First-principles data

Sc4Au5Al [P4/mmm] by DFT-r2SCAN → interband ε2 (3 eV) 8.1, interband ε2 (5 eV) 7.8
TiCrB₄ (titanium chromium boride) [P6/mmm, No. 191] by DFT-r2SCAN → interband ε2 (3 eV) 15, interband ε2 (5 eV) 7.1